rhombohedral HgIn in R-3m, no. 166, r2SCAN lattice parameters and atomic positions by LAK → specific Sharvin conductance, (0001) plane 0.967 ×10¹⁵ S/m², specific Sharvin conductance, (10-10) plane 0.857 ×10¹⁵ S/m², specific Sharvin conductance, (11-20) plane 0.836 ×10¹⁵ S/m², specific Sharvin conductance, (10-11) plane 0.870 ×10¹⁵ S/m²
tetragonal Pt5TlSi in P4/mmm, no. 123, r2SCAN lattice parameters and atomic positions by HSE06 → specific Sharvin conductance, (001) plane 0.408 ×10¹⁵ S/m², specific Sharvin conductance, (100) plane 0.539 ×10¹⁵ S/m², specific Sharvin conductance, (110) plane 0.533 ×10¹⁵ S/m², specific Sharvin conductance, (101) plane 0.523 ×10¹⁵ S/m², specific Sharvin conductance, (111) plane 0.532 ×10¹⁵ S/m²
tetragonal LiRhSn4 in I4/mcm, no. 140, r2SCAN lattice parameters and atomic positions by PBEsol → specific Sharvin conductance, (001) plane 0.338 ×10¹⁵ S/m², specific Sharvin conductance, (100) plane 0.184 ×10¹⁵ S/m², specific Sharvin conductance, (110) plane 0.182 ×10¹⁵ S/m², specific Sharvin conductance, (101) plane 0.254 ×10¹⁵ S/m², specific Sharvin conductance, (111) plane 0.232 ×10¹⁵ S/m²
cubic Li3Au in Fm-3m, no. 225, r2SCAN lattice parameters and atomic positions by PBEsol (remark: the lattice has imaginary phonons at 295 K in one or more functionals) → specific Sharvin conductance, (001) plane 0.635 ×10¹⁵ S/m², specific Sharvin conductance, (110) plane 0.578 ×10¹⁵ S/m², specific Sharvin conductance, (111) plane 0.617 ×10¹⁵ S/m²
hexagonal YPd2Al in P63/mmc, no. 194, r2SCAN lattice parameters and atomic positions by HSE06 → specific Sharvin conductance, (0001) plane 0.505 ×10¹⁵ S/m², specific Sharvin conductance, (10-10) plane 0.713 ×10¹⁵ S/m², specific Sharvin conductance, (11-20) plane 0.689 ×10¹⁵ S/m², specific Sharvin conductance, (10-11) plane 0.697 ×10¹⁵ S/m²
hexagonal CaGa2 in P63/mmc, no. 194, r2SCAN lattice parameters and atomic positions by PBEsol → specific Sharvin conductance, (0001) plane 0.0883 ×10¹⁵ S/m², specific Sharvin conductance, (10-10) plane 0.147 ×10¹⁵ S/m², specific Sharvin conductance, (11-20) plane 0.149 ×10¹⁵ S/m², specific Sharvin conductance, (10-11) plane 0.138 ×10¹⁵ S/m²
pyrite-type CuTe2, r2SCAN lattice parameters and atomic positions by LAK → specific Sharvin conductance, (001) plane 0.369 ×10¹⁵ S/m², specific Sharvin conductance, (110) plane 0.374 ×10¹⁵ S/m², specific Sharvin conductance, (111) plane 0.381 ×10¹⁵ S/m²
CaRhIn4 in Pmma, r2SCAN structure, axes b < c < a by HSE06 → specific Sharvin conductance, (111) plane 0.297 ×10¹⁵ S/m²
Rh2P in Fm-3m, r2SCAN structure by r2SCAN + SOC → specific Sharvin conductance, (001) plane 0.798 ×10¹⁵ S/m², specific Sharvin conductance, (110) plane 0.766 ×10¹⁵ S/m², specific Sharvin conductance, (111) plane 0.778 ×10¹⁵ S/m²
hexagonal Pt2B in P63/mmc, no. 194, r2SCAN lattice parameters and atomic positions by PBEsol (remark: the lattice has imaginary phonons at 295 K in one or more functionals) → specific Sharvin conductance, (0001) plane 0.739 ×10¹⁵ S/m², specific Sharvin conductance, (10-10) plane 0.892 ×10¹⁵ S/m², specific Sharvin conductance, (11-20) plane 0.929 ×10¹⁵ S/m², specific Sharvin conductance, (10-11) plane 0.894 ×10¹⁵ S/m²
tetragonal Ca2Au2Pb in P4/mbm, no. 127, r2SCAN lattice parameters and atomic positions by r2SCAN + SOC → specific Sharvin conductance, (001) plane 0.422 ×10¹⁵ S/m², specific Sharvin conductance, (100) plane 0.346 ×10¹⁵ S/m², specific Sharvin conductance, (110) plane 0.333 ×10¹⁵ S/m², specific Sharvin conductance, (101) plane 0.454 ×10¹⁵ S/m², specific Sharvin conductance, (111) plane 0.455 ×10¹⁵ S/m²
antiperovskite Sc3InN, r2SCAN lattice parameters and atomic positions by r2SCAN + SOC → specific Sharvin conductance, (001) plane 0.388 ×10¹⁵ S/m², specific Sharvin conductance, (110) plane 0.371 ×10¹⁵ S/m², specific Sharvin conductance, (111) plane 0.372 ×10¹⁵ S/m²
Nb3Al2C in P4132, r2SCAN structure by LAK → specific Sharvin conductance, (001) plane 0.228 ×10¹⁵ S/m², specific Sharvin conductance, (110) plane 0.217 ×10¹⁵ S/m², specific Sharvin conductance, (111) plane 0.218 ×10¹⁵ S/m²
tetragonal LiGe in I41/amd, no. 141, r2SCAN lattice parameters and atomic positions by r2SCAN + SOC → specific Sharvin conductance, (001) plane 0.362 ×10¹⁵ S/m², specific Sharvin conductance, (100) plane 0.416 ×10¹⁵ S/m², specific Sharvin conductance, (110) plane 0.430 ×10¹⁵ S/m², specific Sharvin conductance, (101) plane 0.416 ×10¹⁵ S/m², specific Sharvin conductance, (111) plane 0.430 ×10¹⁵ S/m²
cubic Sr3Ir4Sn4 in I-43m, no. 217, r2SCAN lattice parameters and atomic positions by HSE06 → specific Sharvin conductance, (001) plane 0.257 ×10¹⁵ S/m², specific Sharvin conductance, (110) plane 0.255 ×10¹⁵ S/m², specific Sharvin conductance, (111) plane 0.246 ×10¹⁵ S/m²
C15 YIr2 in Fd-3m, r2SCAN structure by r2SCAN + SOC → specific Sharvin conductance, (001) plane 0.258 ×10¹⁵ S/m², specific Sharvin conductance, (110) plane 0.253 ×10¹⁵ S/m², specific Sharvin conductance, (111) plane 0.253 ×10¹⁵ S/m²